First-principles data

1. Si (silicon), substitutional C adjacent to a vacancy (CSi–VSi), charge +1, spin 1/2, about C3v symmetry, nucleus: Si with 4 Si at 2.35 to 2.36 Å, 6.16 Å from the atom with the most spin, mean of 3 alike: r²SCAN on HSE06 geometries (remark: sensitive to the k-mesh) integrated spin magnetization in the atom's Voronoi volume 0.007 electrons